ScPd2Ge3 (I4/mmm) by DFT (r2SCAN) => unscreened plasma energy of free electrons 3.63 eV, least unscreened plasma energy over polarisations 1.68 eV, lowest plasmon 15.45 eV, plasmonic quality −ε1/ε2 at 633 nm 0.26, sunlight absorbed by an opaque piece 38 %, daylight through a 10 nm film 19 %
LaRh2Al9 (I41/amd) by DFT (r2SCAN) => unscreened plasma energy of free electrons 2.46 eV, least unscreened plasma energy over polarisations 1.88 eV, lowest plasmon 15.96 eV, plasmonic quality −ε1/ε2 at 633 nm 0.02, sunlight absorbed by an opaque piece 37 %, daylight through a 10 nm film 17 %
LaMgAg2In2 (P-3m1) by DFT (r2SCAN) => unscreened plasma energy of free electrons 4.73 eV, least unscreened plasma energy over polarisations 4.27 eV, lowest plasmon 11.09 eV, sunlight absorbed by an opaque piece 40 %, daylight through a 10 nm film 29 %, width of hyperbolic range 0.00 eV
Ti3Rh2Pt2 (C2/m) by DFT (r2SCAN) => unscreened plasma energy of free electrons 2.79 eV, least unscreened plasma energy over polarisations 2.58 eV, lowest plasmon 12.30 eV, sunlight absorbed by an opaque piece 43 %, daylight through a 10 nm film 15 %, width of hyperbolic range 0.00 eV
Y2Au3ZnAl4 (P-4m2) by DFT (r2SCAN) => unscreened plasma energy of free electrons 5.40 eV, least unscreened plasma energy over polarisations 4.66 eV, lowest plasmon 13.77 eV, plasmonic quality −ε1/ε2 at 633 nm 0.38, sunlight absorbed by an opaque piece 39 %, daylight through a 10 nm film 36 %
ordered ScIrGa1.5Al0.5 (Cm) by DFT (r2SCAN) => unscreened plasma energy of free electrons 4.52 eV, least unscreened plasma energy over polarisations 4.17 eV, lowest plasmon 17.45 eV, plasmonic quality −ε1/ε2 at 633 nm 0.17, sunlight absorbed by an opaque piece 42 %, daylight through a 10 nm film 30 %
Ni3MoTe4 (P-43m) by DFT (r2SCAN) => unscreened plasma energy of free electrons 1.88 eV, lowest plasmon 18.14 eV, sunlight absorbed by an opaque piece 56 %, daylight through a 10 nm film 30 %, mean interband ε2 from 800 to 2500 nm 11
Sc5Ni2Ir (I4/mcm) by DFT (r2SCAN) => unscreened plasma energy of free electrons 2.13 eV, least unscreened plasma energy over polarisations 1.80 eV, lowest plasmon 12.62 eV, sunlight absorbed by an opaque piece 45 %, daylight through a 10 nm film 28 %, width of hyperbolic range 0.00 eV
NaLaCo4P4 (P4/mmm) by DFT (r2SCAN) => unscreened plasma energy of free electrons 3.90 eV, least unscreened plasma energy over polarisations 3.43 eV, lowest plasmon 16.78 eV, sunlight absorbed by an opaque piece 46 %, daylight through a 10 nm film 30 %, width of hyperbolic range 0.00 eV
ordered LaNi2Ga0.5Al0.5 (P-3m1) by DFT (r2SCAN) => unscreened plasma energy of free electrons 4.41 eV, least unscreened plasma energy over polarisations 3.39 eV, lowest plasmon 12.55 eV, plasmonic quality −ε1/ε2 at 633 nm 0.12, sunlight absorbed by an opaque piece 41 %, daylight through a 10 nm film 29 %
ZrTa2Pd9 (I4/mmm) by DFT (r2SCAN) => unscreened plasma energy of free electrons 4.24 eV, least unscreened plasma energy over polarisations 3.14 eV, lowest plasmon 9.85 eV, sunlight absorbed by an opaque piece 48 %, daylight through a 10 nm film 17 %, width of hyperbolic range 0.00 eV
Pd6Zn2B (Fm-3m) by DFT (r2SCAN) => unscreened plasma energy of free electrons 4.50 eV, plasmonic quality −ε1/ε2 at 633 nm 0.48, sunlight absorbed by an opaque piece 36 %, daylight through a 10 nm film 22 %, mean interband ε2 from 800 to 2500 nm 34
Ca2Mg3Ag (P63/mmc) by DFT (r2SCAN) => unscreened plasma energy of free electrons 4.51 eV, lowest plasmon 9.50 eV, plasmonic quality −ε1/ε2 at 633 nm 2.2, sunlight absorbed by an opaque piece 21 %, daylight through a 10 nm film 47 %, width of hyperbolic range 0.00 eV
LiMgPd2Al2 (P-3m1) by DFT (r2SCAN) => unscreened plasma energy of free electrons 5.99 eV, least unscreened plasma energy over polarisations 5.79 eV, lowest plasmon 2.46 eV, width of clear window above plasmon 0.00 eV, plasmonic quality −ε1/ε2 at 633 nm 1.4, sunlight absorbed by an opaque piece 34 %
Sc3Ru3GeSi2 (P-62m) by DFT (r2SCAN) => unscreened plasma energy of free electrons 2.68 eV, least unscreened plasma energy over polarisations 0.87 eV, lowest plasmon 19.06 eV, sunlight absorbed by an opaque piece 46 %, daylight through a 10 nm film 26 %, width of hyperbolic range 0.19 eV
IrCuSn4 (I41/amd) by DFT (r2SCAN) => unscreened plasma energy of free electrons 4.69 eV, lowest plasmon 14.93 eV, plasmonic quality −ε1/ε2 at 633 nm 0.21, sunlight absorbed by an opaque piece 36 %, daylight through a 10 nm film 17 %, width of hyperbolic range 0.00 eV
Y2TiAlN (P4/mmm) by DFT (r2SCAN) => unscreened plasma energy of free electrons 2.11 eV, least unscreened plasma energy over polarisations 1.86 eV, lowest plasmon 13.90 eV, sunlight absorbed by an opaque piece 51 %, daylight through a 10 nm film 26 %, width of hyperbolic range 0.00 eV
Sc2TiAl9 (P4/mmm) by DFT (r2SCAN) => unscreened plasma energy of free electrons 5.12 eV, least unscreened plasma energy over polarisations 5.06 eV, lowest plasmon 15.91 eV, sunlight absorbed by an opaque piece 41 %, daylight through a 10 nm film 16 %, width of hyperbolic range 0.00 eV
Ca2Ru2CAs2 (C2/m) by DFT (r2SCAN) => unscreened plasma energy of free electrons 3.51 eV, least unscreened plasma energy over polarisations 1.95 eV, lowest plasmon 13.00 eV, sunlight absorbed by an opaque piece 53 %, daylight through a 10 nm film 31 %, width of hyperbolic range 0.00 eV
Sc3Zn2Si3 (Cmcm) by DFT (r2SCAN) => unscreened plasma energy of free electrons 2.79 eV, least unscreened plasma energy over polarisations 2.65 eV, lowest plasmon 15.89 eV, sunlight absorbed by an opaque piece 46 %, daylight through a 10 nm film 23 %, width of hyperbolic range 0.00 eV
Hf2ZrRu3 (P-3m1) by DFT (r2SCAN) => unscreened plasma energy of free electrons 4.12 eV, least unscreened plasma energy over polarisations 3.99 eV, lowest plasmon 12.68 eV, sunlight absorbed by an opaque piece 47 %, daylight through a 10 nm film 22 %, width of hyperbolic range 0.00 eV
SrIr2B2 (Fddd) by DFT (r2SCAN) => unscreened plasma energy of free electrons 2.38 eV, least unscreened plasma energy over polarisations 1.90 eV, lowest plasmon 15.57 eV, sunlight absorbed by an opaque piece 55 %, daylight through a 10 nm film 32 %, width of hyperbolic range 0.00 eV
Pt2FeAl (Pmmn) by DFT (r2SCAN) => unscreened plasma energy of free electrons 4.24 eV, least unscreened plasma energy over polarisations 2.69 eV, lowest plasmon 17.79 eV, plasmonic quality −ε1/ε2 at 633 nm 0.08, sunlight absorbed by an opaque piece 41 %, daylight through a 10 nm film 21 %
TaRh2Pt3 (Fddd) by DFT (r2SCAN) => unscreened plasma energy of free electrons 3.52 eV, least unscreened plasma energy over polarisations 2.96 eV, plasmonic quality −ε1/ε2 at 633 nm 0.34, sunlight absorbed by an opaque piece 31 %, daylight through a 10 nm film 17 %, width of hyperbolic range 0.00 eV
La2Pd4CuSi3 (P-4m2) by DFT (r2SCAN) => unscreened plasma energy of free electrons 4.29 eV, least unscreened plasma energy over polarisations 3.24 eV, lowest plasmon 13.73 eV, plasmonic quality −ε1/ε2 at 633 nm 0.21, sunlight absorbed by an opaque piece 42 %, daylight through a 10 nm film 36 %
AsP (R-3m) by r2SCAN+rVV10 => unscreened plasma energy of free electrons 2.22 eV, least unscreened plasma energy over polarisations 1.47 eV, sunlight absorbed by an opaque piece 52 %, daylight through a 10 nm film 19 %, width of hyperbolic range 0.00 eV, mean interband ε2 from 800 to 2500 nm 16
Ru3ZnAl4 (P4/mmm) by DFT (r2SCAN) => unscreened plasma energy of free electrons 4.55 eV, least unscreened plasma energy over polarisations 3.52 eV, lowest plasmon 21.83 eV, sunlight absorbed by an opaque piece 43 %, daylight through a 10 nm film 30 %, width of hyperbolic range 0.00 eV
WMo5 (Cmmm) by DFT (r2SCAN) => unscreened plasma energy of free electrons 8.00 eV, least unscreened plasma energy over polarisations 7.93 eV, lowest plasmon 11.12 eV, sunlight absorbed by an opaque piece 34 %, daylight through a 10 nm film 14 %, width of hyperbolic range 0.00 eV
BaTaRuAs2 (I-4m2) by DFT (r2SCAN) => unscreened plasma energy of free electrons 2.92 eV, least unscreened plasma energy over polarisations 1.14 eV, lowest plasmon 12.01 eV, sunlight absorbed by an opaque piece 57 %, daylight through a 10 nm film 37 %, width of hyperbolic range 0.00 eV
Ba4MgSn3O12 (Im-3m) by DFT (r2SCAN) => unscreened plasma energy of free electrons 1.43 eV, lowest plasmon 1.28 eV, width of clear window above plasmon 4.72 eV, sunlight absorbed by an opaque piece 83 %, daylight through a 10 nm film 97 %, mean interband ε2 from 800 to 2500 nm 2.6
Y6Bi5Te (C2/m) by r2SCAN+rVV10 => unscreened plasma energy of free electrons 3.00 eV, lowest plasmon 0.74 eV, width of clear window above plasmon 0.07 eV, sunlight absorbed by an opaque piece 61 %, daylight through a 10 nm film 32 %, width of hyperbolic range 0.00 eV
Y2Cu4AlGe3 (P-4m2) by DFT (r2SCAN) => unscreened plasma energy of free electrons 4.49 eV, least unscreened plasma energy over polarisations 3.85 eV, lowest plasmon 15.64 eV, sunlight absorbed by an opaque piece 44 %, daylight through a 10 nm film 24 %, width of hyperbolic range 0.00 eV